Calculated properties

Task: estimate the r2SCAN result for CsH2I4Rb (I422).
Answer: min. optical phonon freq. at Γ (imag. as negative) 20.23 cm⁻¹, mean clamped-ion dielectric constant 3.112, orientationally averaged refractive index in the long-wavelength limit 1.764 and Δn (n_e − n_o) -0.230

Q: What does SevenNet-0 (machine-learned potential) give for CdNiPbPt (F-43m) (remark: without LO-TO splitting)?
A: The highest phonon wavenumber at q = 0 (without LO–TO splitting) is 116 cm⁻¹.

Task: estimate the PBEsol result for Mo4TaW3 (Pmm2).
Answer: min. optical phonon freq. at Γ (imag. as negative) 98.82 cm⁻¹, electron-phonon coupling parameter 0.302 and electronic MFP λ_e (T = 300 K) 8.100 nm

Task: estimate the r2SCAN result for Hg2Mg2SSe3 (Pm).
Answer: cell volume per atom 27 Å³/atom

Task: estimate the PBEsol result for Heusler Cu2InSc (-2% biaxial strain in the (001) plane).
Answer: DOS near E_F (about ±0.2 eV) 0.364 states/eV per atom, average electron speed at the Fermi level 5.858 10⁵ m/s, energy difference ΔE with respect to the unstrained lattice 5.264 meV atom⁻¹ and average in-plane stress (tensile positive) -2.468 GPa

Q: What does HISS give for AcLuSe3 (Cmcm)?
A: The calculated band-gap energy is 1.7 eV.

Q: What does PBEsol give for BaNiO2S2Sr2 (P1)?
A: The maximum phonon frequency at Γ (simulation cell) is 592.6 cm⁻¹ and the highest spin moment of any atom is 1.191 μB.

Task: estimate the r2SCAN result for HfO4Sn (Cmmm) (remark: without LO-TO splitting).
Answer: highest phonon wavenumber at q = 0 (without LO–TO splitting) 785 cm⁻¹

Q: What does AM05 give for AuBa2Si (R3m)?
A: The DOS near E_F (about ±0.2 eV) is 0.763 states/eV per atom and the average electron speed at the Fermi level is 2.965 10⁵ m/s.

Task: estimate the HISS result for Pt2ScSi2 (I4/mmm).
Answer: cell volume per atom 16 Å³/atom

Q: What does r2SCAN give for zincblende cadmium oxide (at 12 GPa)?
A: The a-axis length is 4.943 Å, the ρ_calc is 7.063 g/cc, the average nearest-neighbor distance is 2.140 Å, the d_min(Cd–first shell) is 2.140 Å, the longest Cd–neighbour distance in the first coordination sphere is 2.140 Å and the ΔV/V is -8.649 %.
As measured, CdO (rock-salt, Fm-3m) at ambient pressure has a density of 8.15 g/cm³.

Q: What does LDA give for gold?
A: The DOS near E_F (about ±0.2 eV) is 0.282 states/eV per atom and the average electron speed at the Fermi level is 13.64 10⁵ m/s.

Q: What does r2SCAN+D3(BJ) give for Sb2Se2Te (R3m) (+2.4% uniaxial strain along [1-100], other dimensions held)?
A: The energy difference ΔE with respect to the unstrained lattice is 4.296 meV atom⁻¹ and the axial stress under uniaxial loading (tensile positive) is 1.935 GPa.

Task: estimate the SevenNet-l3i5+D3(BJ) (machine-learned potential) result for BrCa2CdI5 (Cm).
Answer: E_form -1.6 eV/atom

Q: What does PBEsol give for Al3Ca3O14Si2Ta (P321)?
A: The calculated band-gap energy is 4.7 eV.

Q: What does r2SCAN+D3(BJ)-ATM give for Lu3O4S3Sc (Amm2) (remark: doubtful: it includes the strain energy of another functional's geometry)?
A: The E_form is -3.2 eV/atom.

Task: estimate the TPSS result for GeSn (Pmma).
Answer: DOS near E_F (about ±0.2 eV) 0.099 states/eV per atom

Task: estimate the HSE12+SOC result for BaMgSe2 (P63/mmc).
Answer: K_0 49 GPa

Q: What does TASK give for CdI2-type silicon disulfide (P-3m1)?
A: The calculated band-gap energy is 2.3 eV.

Q: What does PBEsol give for ordered Ba0.5Sr0.5O2 (Cmmm) (+1% biaxial strain in the (100) plane, other dimensions held) (remark: without LO-TO splitting)?
A: The highest phonon wavenumber at q = 0 (without LO–TO splitting) is 923 cm⁻¹.

Q: What does MACE-MPA-0 (machine-learned potential) give for Hg2Cu3 (C2/m)?
A: The E_form is 0.2 eV/atom.

Q: What does r2SCAN give for PbSSeSn (P2/m) (+1.6% biaxial strain in the (010) plane, other dimensions held)?
A: The min. optical phonon freq. at Γ (imag. as negative) is -102.3 cm⁻¹.

Q: What does optB88-vdW give for RuTi2 (P4/mmm)?
A: The DOS near E_F (about ±0.2 eV) is 0.893 states/eV per atom.

Task: estimate the HSE06 result for Sc2YAl2N5 (R3m) (+3% biaxial strain in the (0001) plane).
Answer: a-axis length 3.211 Å, cell parameter along the c axis 37.67 Å, ρ_calc 4.484 g/cc, average nearest-neighbor distance 2.219 Å, d_min(Al–first shell) 2.157 Å and longest Al–neighbour distance in the first coordination sphere 2.182 Å